formula; system; functional; remark; result
dimer-reconstructed Si(100)-(2×1) surface with each dimer atom capped by one Cl; "etch step (*Ge)(*Si)(*SiCl)SiCl → the surface without it + SiCl2(g) (SiCl2 leaving, with its neighbour's Cl; Ge in place of one of the site's Si neighbours), 1.18 nm² cell"; RPBE//r²SCAN+rVV10; "r2SCAN+rVV10 missed its lab check on barriers; for the first to leave a perfect terrace"; "activation energy E_a 4.19 eV; reverse activation barrier relative to the adsorbed products -0.01 eV; max_(i<j) (E_j − E_i) along the reaction path, including desorption 4.21 eV"
amorphous Al2O3 with 7.2 OH per nm²; "reaction triazole → C2H2N3* + H* (by N-H scission; triazole = 1,2,4-triazole), 1.11 nm² cell"; optB88-vdW//r²SCAN+rVV10; "r2SCAN+rVV10 missed its lab check on barriers; includes a surface proton's move; one patch of a glass that a learned potential made; other bonds change too; the slab has a lower form"; E_TS − E_IS, with the adsorbed state as initial state (IS) 0.85 eV
amorphous SiO2 slab terminated by 4.1 F per nm²; reaction RuO4 → RuO4* (with its Ru=O added across a bond of the surface's Si, which opens), 1.45 nm² cell; ωB97M-V//r²SCAN+rVV10; "r2SCAN+rVV10 missed its lab check on barriers; a higher saddle may lie on the way; an unconfirmed saddle; its electronic state is in doubt; one patch of a glass that a learned potential made; the slab has a lower form"; "E_TS − E_IS, with the adsorbed state as initial state (IS) 1.19 eV; transition-state energy relative to the separated reactants 0.69 eV"
otherwise clean Si(001)-2×1, with one Ge atom in the nearest like top site that isn't bonded to the site; reaction H* + H* → H2(g) (recombinative desorption) at neighbouring atoms of two dimers in one row (Si-H and Si-H), 2.36 nm² cell; rev-vdW-DF2//r²SCAN+rVV10; "r2SCAN+rVV10 missed its lab check on barriers; a bare dimer is flat rather than buckled in some state"; "reaction barrier 2.01 eV; E_a,rev (from adsorbed products) 0.06 eV"
amorphous Si3N4 bearing 4.3 fluorine atoms and 4.3 NH groups per square nanometer; reaction Ru(tmm)(CO)3 → Ru(tmm)(CO)2* + CO (Ru(tmm)(CO)3 = tricarbonyl(trimethylenemethane)ruthenium), 1.16 nm² cell; ωB97M-V//r²SCAN+rVV10; "r2SCAN+rVV10 missed its lab check on barriers; its edge-sharing tetrahedra may be unusually reactive; one patch of a glass that a learned potential made; the slab has a lower form"; "E_TS − E_IS, with the adsorbed state as initial state (IS) 2.10 eV; transition-state energy relative to the separated reactants 1.37 eV"
chlorinated monoclinic HfO2(-111) at 2.3 terminal plus 6.9 bridging Cl per nm²; etch step *HfCl2 + *O + HF(g) + H2O(g) → *HfCl2-F + *O-H + H2O(g) (HF splitting its H-F bond over HfCl2 and O, with H2O as the proton's relay), at a site where one Hf atom starts bonded to O at 1.98, O at 2.03, O at 2.06, O at 2.17, O at 2.31, Cl at 2.42, Cl at 2.73 Å, 1.31 nm² cell; HSE06-D3(BJ)//r²SCAN+rVV10; "not checked against measurements; a barrierless path may exist; a higher saddle may lie on the way; includes the strain of a crowded layer"; "forward activation barrier starting from the adsorbed reactant 1.30 eV; transition-state energy relative to the separated reactants 0.48 eV; reverse activation barrier relative to the adsorbed products 0.07 eV"
Mo(110) with 0.9×10¹⁴ Cl/cm² on its terrace; etch step *MoO2 + *Cl → MoO2Cl(g) (the Mo is an adatom, and takes Cl from the terrace), 1.12 nm² cell; RPBE//r²SCAN+rVV10; "not checked against measurements; no saddle was found; the open-shell product is less sure"; activation energy E_a 4.17 eV
W(110) with 0.9×10¹⁴ I/cm² on its terrace; etch step *WI2 + *I → WI3(g) (the W is an adatom, and takes I from the terrace), 1.13 nm² cell; r²SCAN+rVV10; "not checked against measurements; other bonds change too"; "activation energy E_a 0.90 eV; reverse activation barrier relative to the adsorbed products 0.54 eV"